Simulation summary

- trigonal InNi$_2$PdSb (P3m1): r2SCAN meta-GGA volume 16.4 Å³ per atom
- rhombohedral Bi$_3$SbSe$_2$Te$_4$ (R3m), +1.5% uniaxial strain along [1-100]: rVV10 energy relative to the unstrained cell 1.100 meV/atom, uniaxial stress, positive in tension 0.715 GPa
- orthorhombic ordered In$_{0.6}$Al$_{0.4}$As (Imm2): r2SCAN meta-GGA electron effective mass 0.07 electron masses
- trigonal GaRbPH (P3m1): DFT (PBEsol) hole mass (harmonic mean over directions) 0.580 m_e, shear modulus (Hill average) 25.66 GPa, Young's modulus (Hill average) 63.15 GPa, elastic constant C11 98.54 GPa, elastic constant C12 26.13 GPa
- cubic CuMg$_3$O$_4$ (Pm$\bar{3}$m): PBEsol+DMFT largest lasting moment of a d shell in the paramagnet 0.913 μB, largest instantaneous moment of a d shell 0.958 μB
- orthorhombic AuRb$_2$Cs$_2$I$_2$Br (Cmmm): r2SCAN meta-GGA electron effective mass 0.76 electron masses
- rhombohedral Ga$_2$In$_2$PAs$_3$ (R3m): r2SCAN meta-GGA calculated smallest direct gap 0.209 eV
- LaOs2B2 (Fddd): r2SCAN meta-GGA density 11.68 g/cm³, mean distance to the nearest neighbour 2.272 Å, lattice constant a 6.579 Å, lattice constant b 9.182 Å, lattice constant c 10.19 Å, mean distance from the Os site to its 4 nearest neighbours 2.137 Å
- rhombohedral Ni$_2$Ti$_2$GeSi (R3m): r2SCAN meta-GGA electron effective mass 0.94 electron masses
- tetragonal Bi$_2$Mg$_2$Sr (I4/mmm): DFT-LDA reflectance at 589 nm 52.43 %, refractive index at 589 nm 5.045, extinction coefficient at 589 nm 2.425, refractive index at 193 nm 0.525, extinction coefficient at 193 nm 1.913
- trigonal Al$_2$InNP$_2$ (P3m1): MN15-L hole mass (harmonic mean over directions) 0.326 m_e
- orthorhombic AlSc$_2$N$_3$ (Pmmm): DFT-LDA volume 10.0 Å³ per atom